Simulation summary

r2SCAN on r2SCAN+rVV10 geometries run on low-cristobalite SiO2 (101) facet terminated by single silanols at 4.9/nm², Si atom (in C4H12NO3Si; bonded to N and 2 C, and to O of the surface) of the adsorbed product of the step O-SiMe2(NMe2)* + O3 → O-SiMe(NMe2)(CH2-OOOH)* (earlier: SiMe2(NMe2)2 binds at O-H and loses NMe2 as HNMe2), coverage 0.61 per nm² (remark: the product may have lower forms) finished: Bader charge of Si (ground state) = 2.98 e, Bader charge of Si (with the core hole, counting its charge) = 2.49 e, adsorbate's gain of Bader electrons with the core hole (which overstates the charge transfer) = 0.21
r2SCAN on r2SCAN+rVV10 geometries run on silicon (100) surface (2×1) whose dimers each carry one hydrogen atom and one OH group, with all the groups on the same side of the row, surface Si atom (bonded to 3 Si, and to O of the adsorbate; 4.2 Å below the adsorbate-free surface's top heavy atom; one of 4 alike) beside reacted RuO4 (split into O2Ru (on Si) and 2 × O (on Si)), coverage 0.85 per nm² (remark: other products may be lower) finished: Bader charge of Si (ground state) = 0.66 e, Bader charge of Si (with the core hole, counting its charge) = -0.47 e, range of the initial-state Si 2p3/2 shifts over the like atoms (highest less lowest) = 0.21 eV
r2SCAN on r2SCAN+rVV10 geometries run on clean Ru(0001), Si atom (in C4H11OSi; bonded to O and 2 C, and to 2 Ru of the surface) of reacted SiMe3(OEt) (split into C4H11OSi (on Ru) and CH3 (on Ru)), coverage 0.99 per nm² (remark: other products may be lower) finished: Bader charge of Si (ground state) = 2.27 e, Bader charge of Si (with the core hole, counting its charge) = 1.53 e, adsorbate's gain of Bader electrons with the core hole (which overstates the charge transfer) = 1.04
r2SCAN on r2SCAN+rVV10 geometries run on bare (0001) face of beta-Si3N4, Si atom (bonded to 4 H) of intact adsorbed SiH4, coverage 0.67 per nm² (remark: the surface is metastable, as it has a lower form; at best metastable, as a reacted form is lower) finished: Bader charge of Si (ground state) = 2.58 e, Bader charge of Si (with the core hole, counting its charge) = 1.66 e, adsorbate's gain of Bader electrons with the core hole (which overstates the charge transfer) = 0.37
r2SCAN on r2SCAN+rVV10 geometries run on bare, unpassivated NiSi(010) (space group No. 62, Pnma setting, b shortest), Si atom (in H7NSi3; bonded to 2 H and N, and to Si and Ni of the surface) of reacted trisilylamine (split into H7NSi3 (on Ni and Si), H (on Si) and H (on Ni)), coverage 0.89 per nm² (remark: the thin slab distorts; the surface is metastable, as it has a lower form; other products may be lower) finished: Bader charge of Si (ground state) = 1.69 e, Bader charge of Si (with the core hole, counting its charge) = 0.81 e, adsorbate's gain of Bader electrons with the core hole (which overstates the charge transfer) = 1.05
DFT-r2SCAN run on amorphous SiO2 between Ru(0001) electrodes with 1.1 more O per nm², Si atom (bonded to 4 O at 1.60 to 1.63 Å; 5.5 Å into the amorphous SiO2 from the electrode's outer plane) in a stack (remark: one small model of the interface) finished: Bader charge of Si (ground state) = 3.36 e, gain of electrons on the atom with a core hole (in the bands within about 1 eV of the Fermi level) = 0.00
DFT-r2SCAN run on sinoite (Si2N2O), nitrogen vacancy defect (v_N), charge -1 (remark: the vacancy's electrons may be shared out unevenly) finished: Bader charge of Si (one atom 3.5 Å from the defect's centre) = 3.12 e, Bader charge of O (one atom 3.5 Å from the defect's centre) = -1.64 e
r2SCAN on r2SCAN+rVV10 geometries run on clean W(110), Si atom (in C5H16NSi2; bonded to N and 2 C, and to 2 W of the surface) of reacted SiMe3(NHSiMe3) (split into C5H16NSi2 (on W) and CH3 (on W)), coverage 0.88 per nm² (remark: other products may be lower) finished: Bader charge of Si (ground state) = 1.87 e, Bader charge of Si (with the core hole, counting its charge) = 1.20 e, adsorbate's gain of Bader electrons with the core hole (which overstates the charge transfer) = 0.91
DFT-r2SCAN run on 4H-SiC (P63mc), O on C's site next to interstitial H, 4H polytype, charge +1, on the C site with 4 Si at 1.88 to 1.90 Å, atom: Si with 1 H at 1.77 Å, 3 C at 1.87 to 1.88 Å and 1 O at 1.97 Å, 1.8 Å from the defect finished: Bader charge of Si (ground state) = 2.75 e, change in the Bader charge of Si (from the perfect crystal) = 0.01 e
r2SCAN on r2SCAN+rVV10 geometries run on CoSi2(111) without adsorbates, its outer trilayer consisting of one Co plane between two Si planes, surface Si atom (bonded to 3 Co and 3 Si, and to F of the adsorbate; level with the adsorbate-free surface's top heavy atom) beside reacted BF3 (split into BF2 (on Co) and F (on Si)), coverage 0.91 per nm² (remark: other products may be lower) finished: Bader charge of Si (ground state) = 1.19 e, Bader charge of Si (with the core hole, counting its charge) = 0.42 e
DFT-r2SCAN run on tetragonal HfSiO4 (#141), titanium incorporated on the hafnium sublattice (Ti_Hf), charge 0, atom: Si with 4 O at 1.63 to 1.64 Å, 3.6 Å from the defect finished: Bader charge of Si (ground state) = 3.18 e, change in the Bader charge of Si (from the perfect crystal) = -0.01 e
DFT-r2SCAN run on hexagonal AlN (#186), Si solute atom at an N lattice site near the I2 SF on (0001), charge -1 finished: Bader charge of Si (on the site nearest the fault plane) = -2.78 e, distance from Si to its nearest atom (on the site nearest the fault plane) = 2.194 Å, Bader charge of Si (far from the fault) = -2.83 e, distance from Si to its nearest atom (far from the fault) = 2.191 Å
DFT-r2SCAN run on cubic ZrN (#225), silicon diffusing interstitially finished: Bader charge of Si (at the transition state) = 0.32 e, magnetic moment of Si (at the transition state) = 0.0 μB, relaxation volume (at the transition state) = 24.3 Å³, shortest Si-N distance (at the transition state) = 1.71 Å
r2SCAN on r2SCAN+rVV10 geometries run on bare NiAl(110) surface, Si atom (bonded to H and 3 N) of intact adsorbed SiH(NMe2)3, coverage 1.08 per nm² (remark: at best metastable, as a reacted form is lower) finished: Bader charge of Si (ground state) = 2.93 e
r2SCAN on r2SCAN+rVV10 geometries run on bare TiN(100) surface, Si atom (bonded to N and 3 C) of intact adsorbed trimethyl(pyrrolidino)silane, coverage 0.86 per nm² (remark: the hole is probably overscreened in this small cell) finished: Bader charge of Si (with the core hole, counting its charge) = 2.03 e, adsorbate's gain of Bader electrons with the core hole (which overstates the charge transfer) = 0.52
r2SCAN on r2SCAN+rVV10 geometries run on bare RuAl(110) surface, Si atom (bonded to 2 C and 2 Cl) of intact adsorbed SiMe2Cl2, coverage 1.00 per nm² (remark: at best metastable, as a reacted form is lower) finished: Bader charge of Si (ground state) = 2.80 e, Bader charge of Si (with the core hole, counting its charge) = 1.82 e, adsorbate's gain of Bader electrons with the core hole (which overstates the charge transfer) = 0.65
DFT-r2SCAN run on monoclinic HfO2 (#14), silicon-hydrogen pair (Si_Hf–H_i), charge +1, atom: Si with 4 O at 1.63 to 1.69 Å, part of the defect finished: Bader charge of Si (ground state) = 3.15 e
DFT-r2SCAN run on excess Si atom in non-crystalline Ti38B25N37, relaxed from the largest voids, mean over sites (remark: a learned potential made the glass) finished: Bader charge of Si (at the easiest hop's saddle) = 1.18 e, Bader volume of Si (at the easiest hop's saddle) = 11.6 Å³, magnetic moment of Si (at the easiest hop's saddle) = 0.0 μB, distance from Si to its nearest atom (at the easiest hop's saddle) = 1.73 Å
DFT-PBEsol run on hexagonal Co (#194), (0001) cleavage with Si replacing Co atoms at the fracture plane, 4.78 Si per nm² or 1 per 4 primitive cells of the plane, neutral cell, cut between atomic planes 1.98 Å apart, with Si on the relaxed surface after cleaving finished: Bader charge of Si = 0.15 e, shortest Si-Co distance = 2.456 Å, height of Si above the outermost host atom = 0.05 Å, magnetic moment of Si = 0.06 μB
DFT-r2SCAN run on monoclinic ZrO2, silicon-vacancy pair (Si_Zr–v_O), charge +2, on the O site with 4 Zr at 2.15 to 2.27 Å and the O site with 3 Zr at 2.05 to 2.16 Å, atom: Si with 4 O at 1.66 to 1.70 Å, part of the defect finished: Bader charge of Si (ground state) = 3.17 e
r2SCAN on r2SCAN+rVV10 geometries run on p(2×1)-O/Mo(110) (0.5 ML, threefold hollow), Si atom (in C6H16NSi; bonded to 2 H and N, and to O of the surface) of reacted SiH3(NiPr2) (split into C6H16NSi (on O) and H (on Mo)), coverage 0.89 per nm² (remark: other products may be lower) finished: Bader charge of Si (ground state) = 2.88 e, Bader charge of Si (with the core hole, counting its charge) = 2.44 e, adsorbate's gain of Bader electrons with the core hole (which overstates the charge transfer) = 0.44
r2SCAN on r2SCAN+rVV10 geometries run on gaseous octamethylcyclotetrasiloxane (OMCTS), Si atom (bonded to 2 O and 2 C; one of 4 alike), isolated molecule finished: Bader charge of Si (ground state) = 3.03 e, Bader charge of Si (with the core hole, counting its charge) = 2.62 e
r2SCAN (VASP) run on cubic BAs (#216), Si_B at the (111) CTB, a rotation twin, charge +1 finished: Bader charge of Si (on the site nearest the fault plane) = 1.6 e, shortest Si-As distance (on the site nearest the fault plane) = 2.279 Å, displacement of Si off its site (on the site nearest the fault plane) = 0.01 Å, Bader charge of Si (far from the fault) = 1.7 e, shortest Si-As distance (far from the fault) = 2.277 Å, displacement of Si off its site (far from the fault) = 0.01 Å